First-principles data

IOPaSe in #160 | r²SCAN+rVV10 | electron density of states mass: 17 m_e | effective density of conduction states at 300 K: 1.8e+21 per cm³ | distance to the next conduction band: 0.12 eV | hole mass: 0.75 m_e | hole density of states mass: 1.6 m_e | effective density of valence states at 300 K: 4.9e+19 per cm³
O6PtRb2U in #225 | r2SCAN | energy of formation: -2.13 eV/atom
CuNi3P4Sr2 in #115 | r2SCAN | elastic constant (C11): 179 GPa | elastic constant (C12): 70.9 GPa | elastic constant (C13): 72.8 GPa | elastic constant (C33): 170 GPa | elastic constant (C44): 83.5 GPa | elastic constant (C66): 47.7 GPa
pyrochlore Hg2O7Ta2 | r2SCAN | volume: 13.1 Å³/atom
Ag6Ga4Sr in #187 | r2SCAN | absorption of a small sphere in water (400 to 700 nm): 20 μm²/μm³ | absorption of a small sphere in water (700 to 1350 nm): 2.9 μm²/μm³
In2TeO6 (indium tellurate) in #58 | HSE06 | calculated band gap: 3.40 eV
Ag4Al7Zn in #164 | r2SCAN | colour CIELAB (L*): 90 | colour CIELAB (a*): 2 | colour CIELAB (b*): 2 | colour CIELAB (C*): 3
Tl2(SeH)I in P21/m | r²SCAN+rVV10 | electron density of states mass: 0.52 m_e | effective density of conduction states at 300 K: 9.4e+18 per cm³ | distance to the next conduction band: 0.31 eV | hole mass: 0.54 m_e | hole density of states mass: 1.4 m_e | effective density of valence states at 300 K: 4e+19 per cm³